{"formula": "Cs₂HfF₄Cl₂", "sg": "C2/m, no. 12", "case": "neutral F monovacancy, calculated in a cell of 36 atoms", "xc": "r²SCAN", "remark": "doubtful: differences from other cells or methods may come from unequal k-meshes, smearings or other settings", "largest local spin magnetic moment μ_spin [μ_B]": 0.209}
{"formula": "calcium nitride hydride", "sg": "Fd-3m, no. 227", "case": "neutral H interstitial, calculated in a cell of 32 atoms", "xc": "r²SCAN", "largest local spin magnetic moment μ_spin [μ_B]": 0.169}
{"formula": "Fe₂Pt₃Ni₃", "sg": "F222, no. 22", "xc": "HSEsol", "largest local spin magnetic moment μ_spin [μ_B]": 3.652}
{"formula": "inverse spinel copper(II) gallate", "sg": "Imma, no. 74", "xc": "r²SCAN", "largest local spin magnetic moment μ_spin [μ_B]": 0.696}
{"formula": "(001) KNaRu₂O₆ surface", "sg": "C2/c, no. 15", "case": "thickness t = 13.7 Å", "xc": "LDA", "remark": "not the ground state", "largest local spin magnetic moment μ_spin [μ_B]": 0.566}
{"formula": "manganese(II) carbonate", "sg": "P2/c, no. 13", "xc": "r²SCAN+rVV10", "remark": "not the ground state", "largest local spin magnetic moment μ_spin [μ_B]": 4.405, "expt.": "MnCO3 (calcite, R-3c): ordered moment = 5 μB (for Mn)"}
{"formula": "MnNi₂Al₄", "sg": "R-3m, no. 166", "case": "Ni-site Ag, sublattice concentration 1/8", "xc": "HISS", "largest local spin magnetic moment μ_spin [μ_B]": 3.889}
{"formula": "Li₂UTe₃", "sg": "C2/m, no. 12", "xc": "SOGGA", "largest local spin magnetic moment μ_spin [μ_B]": 2.119}